{"compound": "CsCa₄Ta₄VO₁₆", "space_group": "P2₁/c", "method": "r2SCAN meta-GGA", "ΔHf [eV per atom]": -3.19}
{"compound": "Ca₃Ru₄Si₄", "space_group": "I4/mmm", "method": "r2SCAN meta-GGA", "compression modulus [GPa]": 88}
{"compound": "Cs₂CuTaSe₄", "space_group": "P1", "method": "r2SCAN+rVV10", "magnetic moment per atom [μ_B/atom]": 0.00}
{"compound": "LiCa6Co(SeO3)8", "space_group": "I-4", "system": "gap: HSE06, wavelength: 589, thickness: 500", "method": "r2SCAN+U with independent particles and HSE06's gap", "α(589 nm) [per μm]": 0.12, "theoretical maximum solar cell efficiency for a film 500 nm thick [%]": 12.7, "high-frequency dielectric constant ε∞ in the independent-particle approximation": 3.14}